Simulation summary

rhombohedral BePdF₆ [R3̄], -2.4% biaxial strain in the (0001) plane by SevenNet-l3i5 (machine-learned potential) => volume per atom 10.1 A^3/atom